With r²SCAN+U, we obtain for NaCo2As3O10 (P-1) a shortest As–O bond length of 1.65 angstrom, a shortest Co–O bond length of 2.04 angstrom and a shortest Na–O bond length of 2.34 angstrom.

Calculations on Ta3Nb4 (I4/mmm) with r2SCAN meta-GGA yield a minimum Nb–Nb interatomic distance of 2.85 angstrom and a shortest Ta–Nb bond length of 2.86 angstrom.

With r2SCAN meta-GGA, we obtain for Ca5La (Amm2, #38) a minimum Ca–Ca interatomic distance of 3.87 angstrom and a minimum La–La interatomic distance of 3.87 angstrom.

With r2SCAN meta-GGA, we obtain for CaYbFeN2 (C2/m, #12) a shortest Fe–N bond length of 1.88 angstrom, a shortest Yb–N bond length of 2.33 angstrom and a shortest Ca–N bond length of 2.35 angstrom.